Crystal	Space group	System	Theory	Remark	Result
pyrite-type ZnO2	-	Zn-site Sc, sublattice concentration 1/16	DFT (PBEsol)	-	net spin moment of the cell 1 μB; largest spin moment on one atom 0.103 μB
Sr2Ag6In	P-3m1	-	r2SCAN meta-GGA	-	density of states within about 0.4 eV of the Fermi level 0.395 states/eV per atom
tetragonal Ir8Rh	I4/mmm	(100) surface, thickness t = 16.2 Å	SevenNet-0 (machine-learned potential)	-	surface energy 2.89 J/m²
TaMo3Se7Te	P3m1	P substituting for Te, 1 in 4	HSE06+D3(BJ)	doubtful: the cells may differ in a second way, such as a distortion that only some of them made, so their differences needn't come from the stated change	density of states within about 0.4 eV of the Fermi level 0.233 states/eV per atom
rhombohedral Ti2Au2C	R-3m	-	DFT (PBEsol)	without LO-TO splitting	highest zone-center phonon 677 cm⁻¹
hexagonal Y6MoSb2	P-62m	(10-10) surface, thickness t = 21.0 Å	r2SCAN meta-GGA	-	surface energy 0.89 J/m²
trigonal CoSeS	P3m1	nanosheet, layer count 1	rVV10	doubtful	work function 5.42 eV
hexagonal Mg3YZn3	P63/m	(0001) surface, thickness t = 11.4 Å	DFT (PBEsol)	-	surface energy 1.06 J/m²
SiSe2	P21/c	Cl substituting for Se (site 3 of 4), 1 in 32	rVV10	-	computed gap between filled and empty levels 0.486 eV
tetragonal LaCoPO	P4/nmm	(100) surface, thickness t = 9.7 Å	DFT (PBEsol)	-	density of states within about 0.2 eV of the Fermi level 0.298 states/eV per atom; largest spin moment on one atom 0.000 μB
tetragonal BaMgAu	P4/nmm	(100) surface, thickness t = 13.4 Å	HSEsol	-	computed band gap 0.00 eV
Ta3Nb5	P4/mmm	(110) surface, 6.9 Å film	HSE06 hybrid DFT	-	computed band gap 0.00 eV
tetragonal V5Se4	I4/m	vanadium-site Ag (12-fold site), sublattice concentration 1/15	PET-OMat-S (machine-learned potential)	-	substitution energy 2.19 eV
trigonal BaAlSnH	P3m1	-	PET-OMat-S (machine-learned potential)	without LO-TO splitting	highest zone-center phonon 1292 cm⁻¹
rhombohedral Ga4Al3N7	R3m	N-site C (site 7 of 7), x_C = 14.3%	r2SCAN meta-GGA	doubtful	net spin moment of the cell 0.240 μB; largest spin moment on one atom 0.116 μB
KICl2	C2/c	(001) surface, 4.3 Å film	r2SCAN meta-GGA	-	surface energy 0.08 J/m²